| crystal | space group | case | method | result |
|---|---|---|---|---|
| cubic LiPtGa2 | Fm-3m, cubic | Sn substituting for Ga (Sn_Ga), substituted fraction x = 1/16 | AM05 | D(E) averaged from about 0.4 eV below to about 0.4 eV above EF 0.236 states/eV per atom |
| cubic Mo6CoIr | Pm-3, cubic | - | SCAN | D(E) averaged from about 0.4 eV below to about 0.4 eV above EF 0.975 states/eV per atom; degree of spin polarisation around EF -6.77 %; maximum spin magnetic moment on a single atom 1.820 Bohr magnetons |